Task: estimate the HSE06+D3 result for Sc4Se3Te3 [R-3m] (-1.5% biaxial strain in the (0001) plane).
Answer: volume per atom 26.7 Å3/atom